compound & symmetry & case & method & remark & result \\
\hline
LaKS$_2$(11$\bar{2}$0) & R$\bar{3}$m & 4.2 Å film & hybrid DFT (HSE06) & - & conduction band minimum below the vacuum level 1.59 eV \\
NpS$_2$(001) & P4/nmm & 7.5 Å film & DFT-LDA & doubtful: it includes the strain energy of another functional's geometry & surface energy per unit area 0.79 J m⁻² \\
ZnAgScY(110) & F$\bar{4}$3m & 7.3 Å film & DFT (r2SCAN) & - & electron work function 3.58 eV \\
InRh$_2$Nb$_2$Sb & I$\bar{4}$2d & - & DFT (PBEsol) & - & formation energy from the elements -0.43 eV per atom \\